First-principles data

We ran PET-OMat-S (machine-learned potential) on Ag3PtAu4Al8 (P1) (remark: doubtful: the cell and its end members may not have kept one structure) and found that its AgAuAl2–PtAuAl2 mixing energy (P-1 endmembers as reference) is -1.804 meV per atom.